Simulation summary

## RuTi in Pm-3m, No. 221, dissolved Ta, chemical potentials bounded by the elemental phases or spontaneous vacancy formation, competing compounds not considered
optB86b-vdW on r2SCAN geometries results
remark: the same calculation in r2SCAN missed its lab check
equilibrium Ea for Ti-vacancy-assisted diffusion from the ground-state site, Ru-rich: 5.06 eV
equilibrium activation energy Q for diffusion via Ti vacancies in the Ti-rich limit, measured from its lowest-energy site: 7.09 eV

## TiC in Fm-3m, No. 225, dissolved La, chemical potentials bounded by the elemental phases or spontaneous vacancy formation, competing compounds not considered
optB86b-vdW on r2SCAN geometries results
remark: the same calculation in r2SCAN missed its lab check; this route is in doubt
equilibrium activation energy Q for diffusion via Ti vacancies in the Ti-rich limit, measured from its lowest-energy site: 6.91 eV
equilibrium Ea for Ti-vacancy-assisted diffusion from the ground-state site, C-rich: 6.04 eV

## Ti5Si3 in P6_3/mcm, No. 193, dissolved Be, chemical potentials bounded by the elemental phases or spontaneous vacancy formation, competing compounds not considered
PBEsol on r2SCAN geometries results
remark: the same calculation in r2SCAN missed its lab check; this route is in doubt
equilibrium activation energy Q for diffusion via Ti vacancies in the Ti-rich limit, measured from its lowest-energy site: 7.23 eV
equilibrium Ea for Ti-vacancy-assisted diffusion from the ground-state site, Si-rich: 4.05 eV

## TiSi2 in Fddd, No. 70, dissolved Os, chemical potentials bounded by the elemental phases or spontaneous vacancy formation, competing compounds not considered
PBEsol on r2SCAN geometries results
remark: the same calculation in r2SCAN missed its lab check
equilibrium activation energy Q for diffusion via Ti vacancies in the Ti-rich limit, measured from its lowest-energy site: 8.40 eV
equilibrium Ea for Ti-vacancy-assisted diffusion from the ground-state site, Si-rich: 6.39 eV